[HSE06 at r2SCAN's lattice] Si (silicon), B–Pt defect pair (B_Si–Pt_Si), charge -1, Cs symmetry, local vibrational mode: the highest of 3, mainly a stretch of Si-B: harmonic frequency calculated in the 64-atom host supercell with one k-point = 730 cm^-1
[PBEsol at r2SCAN's lattice] monoclinic HfO2 in P21/c, C on O's site, charge +4, at a 3-fold site of O, C1 symmetry, local vibrational mode: the highest of 3, mainly a stretch of O-C (remark: its lab check passed, but had no case like this): ω_harm = 1291 cm^-1
[DFT-r2SCAN] alpha-quartz silica, C–K defect pair (C_Si–K_i), charge +1, C1 symmetry, local vibrational mode: the highest of 4 (remark: its lab check passed, but had no case like this; may depend on the cell's size and k-points; may lie within the host's longitudinal optical band): ω_harm = 1256 cm^-1, harmonic frequency with ¹³C substituted for ¹²C at the defect C atom = 1242 cm^-1
[rev-vdW-DF2] Ge(100)-(2×1) surface made up of H–Ge–Ge–OH dimers with all OH groups on one side of the row, band of the Ge-O stretch of OH bonded to Ge (4 modes per cell), supercell cross-section 1.3 nm²: intensity-weighted band center in the harmonic approximation = 618 cm^-1